Computed values

[RPBE on r2SCAN geometries] zirconium diboride (#191): enthalpy of formation = -1.0 eV atom⁻¹ [observed: formation enthalpy = -326.6 kJ/mol, or -1.128 eV/atom (AlB2 type (C32))]
[LC-ωPBE-D3(BJ)/SMD//B3LYP-D4] the aqueous cleavage of the Sc-N bond of Sc(OH)2(H2O)-NHSc(OH)2(H2O) (a cluster model of ScN) by acid hydrolysis with H3O⁺, 3 further explicit waters, etchant at 1 mol/L, hydrolysis (remark: this method missed its lab check; the change with temperature is unreliable; the metal has fewer neighbors than in many solids, so may react far more easily than its film; the metal may hold too few waters; ωB97M-V's barriers on metals are below measured ones; forms with a further bridge, which can be much lower, were left out): log10 of the per-bond transition state theory rate in s⁻¹ at 80 °C in 1 M etchant = 3.8, log10 of the per-bond transition state theory rate in s⁻¹ at 160 °C in 1 M etchant = 5.2
[B2GP-PLYP-D3(BJ)//ωB97X-D3(BJ)] gas-phase ion-pair formation e⁻ + GaMe(OSiH3) → GaMe⁺ + SiH3O⁻ + e⁻ (remark: not checked against measurements): thermodynamic energy threshold E_thr at 0 K = 7.83 eV
[r2SCAN + Landauer transport] Si-terminated fluorite CoSi2(111) homojunction at an interfacial H coverage of 8.2 atoms nm⁻², listed from the bottom up, close-packed rows parallel, the two leads aligned (remark: this method missed its lab check on sharp joins of pure metals; an idealized interface): resistance–area product (RA) = 2.52 fΩ m², mean electron reflection probability = 67.6 %, Landauer conductance per unit area = 0.2683 ×10¹⁵ S/m²
[RPBE//r2SCAN+rVV10] Cl-terminated Si(001)-(2×1), reaction SiH2(g) + Cl* → SiH2Cl* (insertion in a surface bond) at a surface Ge atom next to Si, 2.36 nm² cell (remark: not checked against measurements; a higher saddle may lie on the way; a lower path may exist; a structure isn't fully relaxed): E_TS − E(separated reactants) = -0.11 eV
[DFT-r2SCAN] amorphous gallium-zinc oxide (1:2 Ga:Zn), O atom (neighbours Ga at 1.86 Å (which has 3 O), Zn at 1.92 Å (4 O), Zn at 2.01 Å (5 O), Zn at 2.07 Å (4 O); 2.94 Å from the defect) at an O vacancy (charge +1; the missing O was bonded to 1 Ga and 2 Zn; nearest metals Ga at 1.9 Å, Zn at 2.2 Å, Zn at 2.3 Å, Zn at 3.3 Å and Zn at 3.4 Å) (remark: a learned potential made the glass; this form is never the stable one in HSE06): s-like net spin within the atom's PAW radius = 0.006 electrons, p contribution to the atom's net spin in its projector augmented-wave (PAW) sphere = 0.043 electrons
[RPBE//r2SCAN+rVV10] uncovered Rh(111) surface, reaction Me* + H* → CH4 (ligand's removal by adsorbed hydrogen; following CH4 → Me* + H*), 0.99 nm² cell (remark: not checked against measurements; its electronic state is in doubt; r2SCAN+rVV10's magnetism here may be an artefact; the reference surface isn't in its lowest form): energy of reaction to the separated products = -0.67 eV, surface reaction energy excluding product desorption = -0.48 eV, energy cost of desorbing the gaseous product from the surface = -0.19 eV
[ωB97M-V/C-PCM//B3LYP-D4] aqueous oxidation of the Si-Si bond of SiH3-SiH3 (a cluster model of silicon) by H2O2 with NH3, 3 further explicit waters, etchant at 1 mol/L, its parts already together, multistep oxidation (remark: this method missed its lab check; the change with temperature is unreliable): log10 of the per-bond transition state theory rate in s⁻¹ at 80 °C with 1 M preformed etchant complex = -1.4
[HSE06 (relaxed in HSE06)] one F atom replacing one O atom in amorphous In-Zn oxide (In:Zn atomic ratio 2:1), at an O site originally bonded to Zn at 2.07 Å, Zn at 2.10 Å, In at 2.17 Å, In at 2.32 Å (remark: a learned potential made the glass; not checked against measurements; one site in one model): energy of reaction of ½F2 with the oxygen vacancy of charge +2 to give a filled site of charge +1 (Fermi level at the bottom of the conduction band, negative if energetically favourable) = -3.94 eV
[HSE06 + one-dimensional multiphonon theory] diamond cubic silicon, substitutional gallium next to substitutional platinum (Ga_Si–Pt_Si), net spin 0 μB at charge +1 and 1 μB at charge 0 (remark: from an extrapolated curve; other routes probably dominate; such values missed their lab check badly, and real capture can be far faster): direct multiphonon electron capture cross-section at 300 K, charge state +1 = 8.4e-23 cm², direct multiphonon electron capture cross-section at 450 K, charge state +1 = 1.3e-20 cm², nonradiative electron capture coefficient at 300 K, direct multiphonon emission, for a center initially in charge state +1 = 1.7e-15 cm³/s, activation energy of the electron capture cross-section near 300 K, charge state +1 = 0.35 eV
[DD-PBE0] nitrogen-on-oxygen substitutional defect in InGaZnO4 (amorphous, 3 K/ps cooling), at an O site originally bonded to Ga at 1.85 Å, Zn at 1.96 Å, In at 2.16 Å, In at 2.38 Å (remark: a learned potential made the glass; not checked against measurements, and a related check on crystals missed; a single hole may be bound too weakly; one site in one model): E_c − ε(+1/0) = 1.21 eV, E_c − ε(0/−1) = 2.15 eV, ε(+1/0) − E_v = 2.28 eV, ε(0/−1) − E_v = 1.34 eV
[r2SCAN + SOC + Boltzmann transport with a constant mean free path] LaOs2Si2 (#139), r2SCAN structure (remark: the same calculation in r2SCAN missed its lab check; so anisotropic that a polycrystal's value can lie far from the mean): ordinary Hall coefficient for B ∥ a and ω_cτ ≪ 1 at 295 K (R_H < 0 for electrons) = 3.50 ×10⁻¹⁰ m³/C, initial slope dρ_H/dB of the ordinary Hall resistivity at 295 K for B ∥ c (negative if electron-like) = 2.00 ×10⁻¹⁰ m³/C, orientationally averaged weak-field ordinary Hall coefficient at 295 K = 3.00 ×10⁻¹⁰ m³/C
[transition-state theory with Eckart tunneling on PW6B95-D3(BJ)//ωB97X-D3(BJ) (ωB97X-V for some structures)] gas-phase reaction MoOF4 + Si(OH)2(OSiH3)2 → MoO(OSi(OH)(OSiH3)2)F3 + HF, second reactant: a molecular model of a geminal silanol; surface modeled: silica (remark: not checked against measurements): log10(k_∞/cm³ molecule⁻¹ s⁻¹) at 100 °C = -17.0, log10(k_∞/cm³ molecule⁻¹ s⁻¹) at 200 °C = -16.8, log10(k_∞/cm³ molecule⁻¹ s⁻¹) at 300 °C = -16.6, log10(k_∞/cm³ molecule⁻¹ s⁻¹) at 400 °C = -16.5
[RPBE ΔSCF on r2SCAN+rVV10 geometries] pristine RuAl(110), C atom (in C14H17Ru; bonded to H and 2 C, and to Ru of the surface) of reacted Ru(EtCp)2 (split into C14H17Ru (on Al and Ru) and H (on Ru)), coverage 1.00 per nm² (remark: its lab check passed, but had no case like this; other products may be lower): binding energy of the C 1s photoemission line (zero at the Fermi level, calibrated using one measured line) = 283.84 eV
[DFT-PBEsol] beta-Ga2O3 (C2/m), Li on Ga's site, tetrahedral Ga site, charge -2: on-site force constant of Li along the softest direction = 5.0 eV/Å², on-site force constant of Li along the intermediate principal axis = 5.7 eV/Å², on-site spring constant k_max of lithium in the direction of greatest stiffness = 7.5 eV/Å²
[ωB97M-V/SMD//B3LYP-D4] combined attack of HF and H3O⁺ in water that cleaves the Ti–N bond of the oxidized titanium nitride surface model TiF3-NH2, 3 further explicit waters, etchant at 1 mol/L, its parts already together, a path on which the metal first binds the new group (remark: this method missed its lab check; includes the metal's uptake of water; the metal may hold too few waters): complexation free energy at 25 °C (reactant complex minus separated reactants) = -100.2 kJ mol⁻¹, Gibbs free energy of the first transition state (Ti-F bond formation and H transfer) relative to the separated reactants at 25 °C = -59.0 kJ mol⁻¹, G(intermediate) − G(separated reactants) at 25 °C (bond intact, new non-aqua ligand on the metal) = -127.2 kJ mol⁻¹, G(TS2) − G(separated reactants) for Ti–N bond breaking with H transfer at 25 °C = -64.8 kJ mol⁻¹, Gibbs free energy of the product complex relative to the separated reactants at 25 °C = -175.3 kJ mol⁻¹
[a collision-limit estimate on ωB97M(2)//PBE0-D3(BJ)] gas-phase reaction InMe2Et → InMe2 + Et (remark: not checked against measurements): upper limit of log10 k∞ (k∞ in s⁻¹) at 200 °C = -8.6, upper limit of log10 k∞ (k∞ in s⁻¹) at 300 °C = -3.8, upper limit of log10 k∞ (k∞ in s⁻¹) at 400 °C = -0.4
[ωB97M-V//ωB97X-D3(BJ)] gas-phase dissociation WF5(NEt2)⁻ → WF4(NEt2) + F⁻ (remark: not checked against measurements): energy of dissociation at 0 K = 3.69 eV
[a collision-limit estimate on PBE0-D3(BJ)] gas-phase reaction [ZnMeBr]2 → 2 ZnMeBr (remark: not checked against measurements): upper limit of log10 k∞ (k∞ in s⁻¹) at 200 °C = 8.7, upper limit of log10 k∞ (k∞ in s⁻¹) at 300 °C = 10.0, upper limit of log10 k∞ (k∞ in s⁻¹) at 400 °C = 10.9
[PBEsol on rescaled r2SCAN geometries] silicon dioxide (#152), cleavage on the (0001) plane, α-quartz structure, cut between atomic planes 0.54 Å apart, with O outermost on both sides (remark: not checked against measurements): rigid decohesion energy (sum over both surfaces, no relaxation) = 6.56 J m-2, σ_max of the rigid traction–separation curve (estimated at the r²SCAN peak position) = 52.5 GPa
[r2SCAN-D4//PBE0-D3(BJ)] gas-phase reaction ZrMe4 + NH3 → ZrMe3(NH2) + CH4 (remark: not checked against measurements): reaction enthalpy change, ΔH_rxn (298 K) = -113.7 kJ mol⁻¹
[LAK ΔSCF on r2SCAN geometries] amorphous In-Ga-Zn oxide (In:Ga:Zn = 1:1:2), In atom (with a share of the trapped electrons; neighbours O at 2.19, 2.19, 2.19 and 2.37 Å; nearest metal In at 2.86 Å; 2.92 Å from the defect) at an O vacancy holding one H (charge -1; as H on metal; the missing O was bonded to 1 In and 2 Zn; nearest metals Zn at 1.9 Å, Zn at 2.3 Å, Zn at 2.9 Å, In at 2.9 Å and Zn at 3.3 Å) (remark: not checked against measurements; a learned potential made the glass; it may ionize in a larger cell; metals trap two of the electrons, and in HSE06 such forms are almost never as stable as charge +1; includes a lasting rearrangement of the glass; without the cell's charged background, about 0.2 eV higher per unit of positive charge): In 3d core-level shift (CLS) from the mean In binding energy in the pristine film = -0.62 eV
[DFT-HSE06] zinc-blende gallium antimonide (#216), yttrium incorporated on the gallium sublattice (Y_Ga), with the pure elements as reservoirs (remark: an unsure finite-size correction; a hybrid suits this metal reservoir poorly; not checked against measurements): defect formation enthalpy with the Fermi energy at midgap = 0.08 eV, preferred defect charge q with the electron chemical potential at mid-gap = 0.00 e, formation energy at the VBM for charge state 0 = 0.08 eV
[r2SCAN+rVV10] Nd-doped polar orthorhombic HfO2 (Pca2₁) with Nd on 12.5% of cation sites and charge-compensating vacancies on 3.12% of O sites, stress-free, one quasi-random Hf28Nd4O62 cell, single domain, axis 1 the long one and 3 along the polarization as counted from fluorite (remark: not checked against measurements; the polar phase is strongly distorted): elastic stiffness C44 = 78 GPa, elastic stiffness C55 = 66 GPa, elastic stiffness C66 = 87 GPa
[ωB97X-D3(BJ)] gaseous SiEt(OMe)2⁻, singlet, anion of: ethyldimethoxosilicon: Hirshfeld partial charge on silicon = -0.04 e, Hirshfeld charge on the ethyl group = -0.30 e, partial charge on each coordinated methoxy group in the Hirshfeld scheme = -0.33 e
[PBEsol on HSE06 geometries] wurtzite zinc(II) oxide (#186), tin incorporated on the zinc sublattice (Sn_Zn), charge +1, spin 1/2, about C3v symmetry, nucleus: Sn with 4 O at 2.01 to 2.02 Å, part of the defect and with the most spin (remark: probably depends on the cell's size): Voronoi atomic spin population ρ = 0.103 electrons
[DFT-HSE06] substitutional titanium on the inner sulfur sublattice of a free-standing TiS3 monolayer (remark: depends on the cell's size; the same atoms are lower as another defect; not checked against measurements): formation energy when neutral (from hcp Ti and α-S) = 1.67 eV, formation energy at q = 0 under titanium-rich conditions = 0.17 eV, formation energy at q = 0 under sulfur-rich conditions = 6.15 eV
[DFT (LDA)] Ba-doped polar orthorhombic Hf0.5Zr0.5O2 (Pca2₁) with Ba on 6.25% of cation sites and charge-compensating vacancies on 3.12% of O sites, stress-free, one quasi-random Hf15Zr15Ba2O62 cell: one third of the trace of the static dielectric tensor at fixed strain = 23.3, κ along the long axis a (static, fixed strain) = 21.1, ε_22^S (static) = 23.6, ε_33^S (static, polar axis c) = 25.3
[DFT-r2SCAN] Si_i in amorphous Ta75Si25, relaxed from the largest voids, mean over sites (remark: a learned potential made the glass): net Bader charge on Si at the saddle point of the lowest-barrier jump = -0.92 e, Si Bader volume in the transition state for the lowest-barrier migration hop = 16.4 Å3, atomic magnetic moment of Si at the saddle of the minimum-barrier hop = 0.0 Bohr magnetons, d_min(Si–X), X = any atom, at the lowest-energy-barrier saddle point = 2.39 Å
[r2SCAN+rVV10] H2S on unpassivated, bare Ti(0001), coverage 0.84 per nm², intact (remark: the slab's magnetism is unchecked; the slab's magnetism is probably much exaggerated; at best metastable, as a reacted form is lower in r2SCAN+rVV10): work function change upon adsorption = -0.40 eV, unsigned net spin moment of the adsorbate by Hirshfeld population analysis = 0.13 Bohr magnetons
[r2SCAN-D4/SMD//B3LYP-D4 with 12 explicit outer waters] reaction [Sb(OH)3] + Cl⁻ + H⁺ ⇌ [SbCl(OH)2] + H2O in aqueous solution (remark: not checked against measurements, and ωB97M-V/SMD's mean absolute error on binding constants is 1.8 log units): log K at 25 °C = -2.3
[PBEsol + Boltzmann transport with a constant mean free path] SrCd (#221), r2SCAN structure (remark: the same calculation in r2SCAN missed its lab check): single-band carrier concentration at 295 K from the absolute value of the mean R_H = 8.39 ×10²² cm⁻³, carrier Hall mobility normalised to a mean free path of 1 nm at 295 K = 0.497 cm² V⁻¹ s⁻¹